Np2I8Br (P1) | r²SCAN+rVV10 | nearest neighbours (Np–Br) 2.88 Å | nearest neighbours (Np–I) 2.90 Å
KNaZrS3 (C2/c) | r²SCAN + SOC | valence spin splitting 0.00 meV | valence spin splitting coefficient α 0.00 eV Å | conduction spin splitting 0.00 meV | conduction spin splitting coefficient α 0.00 eV Å
Al2CeBa3O8 (P-3m1) | HSE | calculated least direct gap 3.29 eV | calculated band gap with spin-orbit coupling 3.20 eV
PtLa (Pnma) | r²SCAN | mean Bader charge (La) 1.50 e | mean Bader charge (Pt) -1.50 e
AgH2F3 (C2/c) | r²SCAN | mean Bader charge (Ag) 0.82 e | mean Bader charge (H) 0.74 e | mean Bader charge (F) -0.77 e
NbPt3Ba2O12 (C2) | r²SCAN | states at Fermi level with spin-orbit coupling 0.25 per eV per atom
Ba(OH)2·H2O (Pmc21) | r²SCAN+rVV10 | energy above hull 2 meV/atom | cohesive energy 4.17 eV/atom | density 3.96 g/cm³; vs observed: Ba(OH)2(H2O)1 (phase not stated): density 3.74 g/cm³
BiCaNa (P-62m) | r²SCAN shifted to the HSE06 gap + SOC | calculated onset above band gap 0.25 eV | onset of direct absorption at 10 per μm 1.63 eV | direct absorption at 589 nm 26 per μm | efficiency of an ideal solar cell 0.5 μm thick by direct absorption 6.2 %